a-InGaZnO4 at a low density of 4.75 g/cm³, Ga atom (bonded to 5 O; 3.78 Å from the defect) at interstitial H (charge +1; as a hydroxyl; nearest metals Ga at 2.4 Å, In at 2.6 Å, Zn at 2.8 Å, Ga at 3.2 Å and Zn at 3.3 Å) by DFT-r2SCAN (remark: not checked against measurements; a learned potential made the glass; without the cell's charged background, about 0.2 eV higher per unit of positive charge; with the core hole its sign may differ) → initial-state Ga 1s core-level binding energy shift relative to the Ga average in the defect-free film -0.34 eV, initial-state Ga 1s core-level shift (CLS) from the same atom's binding energy in the pristine structure 0.12 eV